Computed values

- monoclinic Mg2CdZnO4 (space group Pm), neutral vacant Cd site (site 2 of 2), 32-atom cell, μi = μi(pure element): MACE-MPA-0 (machine-learned potential) E_form 3.67 eV
- orthorhombic Y2In5Sn (space group Pbam), neutral O interstitial, 32-atom cell, μi = μi(pure element): WC (remark: doubtful: it includes the strain energy of another functional's geometry) E_form -2.51 eV
- monoclinic ordered AlAs0.4Sb0.6 (space group Cm), neutral vacant Al site (site 2 of 5), 70-atom cell, μi = μi(pure element): MACE-MPA-0 (machine-learned potential) E_form 2.13 eV
- tetragonal SrMg2Rh2 (space group P4/mbm), neutral Sr-on-Mg antisite defect, 30-atom cell, μi = μi(pure element): DFT (LDA) (remark: doubtful: it includes the strain energy of another functional's geometry) E_form 0.76 eV
- trigonal Ba3Sc2WO9 (space group P-3m1), neutral vacant Ba site (site 1 of 2), 30-atom cell, μi = μi(pure element): r2SCAN+D3(BJ)-ATM E_form 9.76 eV
- Pd5SnTe2, neutral Te-on-Pd antisite defect (12-fold site) in a sheet, 32-atom cell, μi = μi(pure element): PET-OMAD-S (machine-learned potential) E_form 2.39 eV
- trigonal Hf4ZrS6Se4 (space group P3m1), neutral Zr-on-Hf antisite defect (site 2 of 4), 45-atom cell, μi = μi(pure element): r2SCAN+D3(BJ) E_form 0.01 eV
- Pd12AuIn3 (space group P4/mmm), neutral Pd vacancy (site 5 of 5), 32-atom cell, from the pure elements: DFT-PBEsol E_form 1.21 eV
- orthorhombic WSeTe (space group Pmmn), neutral vacant Te site, 24-atom cell, μi = μi(pure element): DFT (r2SCAN) (remark: doubtful: it includes the strain energy of another functional's geometry) E_form 2.70 eV
- orthorhombic Mg2Au (space group Pnma), neutral Au-on-Mg antisite defect (site 1 of 2), Au-rich limit, 24-atom supercell: r2SCAN+SOC (remark: doubtful: it includes the strain energy of another functional's geometry) E_form -0.85 eV
- Ti3SnH (space group Pm-3m), neutral H vacancy, 35-atom cell, from the pure elements: DFT-PBEsol E_form 1.09 eV
- rhombohedral Ag2CuAl2 (space group R-3m), neutral vacant Al site, 35-atom cell, μi = μi(pure element): hybrid DFT (HSE06) (remark: doubtful: it includes the strain energy of another functional's geometry) E_form 0.86 eV
- monoclinic Au5Ag6Ga (space group C2/m), neutral vacant Au site (next to 6 Ag and 6 Au), 36-atom cell, μi = μi(pure element): DFT (r2SCAN) E_form 0.79 eV
- SrLa2RuO6 (space group R-3), neutral O vacancy, 30-atom cell, from the pure elements: MACE-MPA-0 (machine-learned potential) E_form 4.24 eV
- Sn2GeSi5 (space group P3m1), neutral Si-on-Ge antisite (site 2 of 2), 64-atom cell, from the pure elements: hybrid DFT (HSE06) (remark: doubtful: it includes the strain energy of another functional's geometry) E_form 0.06 eV
- Y2Ni2Te (space group P-6m2), neutral Ni vacancy (site 1 of 2), 35-atom cell, from the pure elements: r2SCAN+rVV10 (remark: doubtful: it includes the strain energy of another functional's geometry) E_form 1.10 eV
- monoclinic Zr2Ti5NiSi8 (space group Pm), neutral vacant Si site (site 1 of 8), 32-atom cell, μi = μi(pure element): DFT (LDA) (remark: doubtful: it includes the strain energy of another functional's geometry) E_form 2.21 eV
- monoclinic NaC2O2 (space group P2_1/c), neutral vacant C site (site 1 of 2), 40-atom cell, μi = μi(pure element): DFT (LDA) (remark: doubtful: it includes the strain energy of another functional's geometry) E_form 0.84 eV
- monoclinic HfSeTe (space group Cm), neutral vacant Se site (site 3 of 3), 27-atom cell, μi = μi(pure element): optB88-vdW (remark: doubtful: it includes the strain energy of another functional's geometry) E_form 3.94 eV
- rhombohedral Ag2Al3 (space group R-3m), neutral vacant Al site (next to 3 Ag and 9 Al), Al-rich limit, 35-atom supercell: DFT (r2SCAN) E_form 0.96 eV
- rhombohedral KNa2AsI6 (space group R3), neutral K-on-Na antisite defect (site 2 of 2), 40-atom cell, μi = μi(pure element): DFT (r2SCAN) E_form -0.37 eV
- monoclinic Sr3CaSn4O12 (space group Pm), neutral vacant O site (site 2 of 8), 40-atom cell, μi = μi(pure element): vdW-DF2 (remark: doubtful: it includes the strain energy of another functional's geometry) E_form 4.35 eV
- monoclinic Ba2MgAl2As4 (space group C2/m), neutral vacant Al site, 36-atom cell, μi = μi(pure element): DFT (LDA) (remark: doubtful: it includes the strain energy of another functional's geometry) E_form 2.01 eV
- tetragonal RuIr2NiAl4 (space group P4mm), neutral Ru-on-Ir antisite defect (14-fold site), 32-atom cell, μi = μi(pure element): hybrid DFT (HSE06) (remark: doubtful: it includes the strain energy of another functional's geometry) E_form 0.14 eV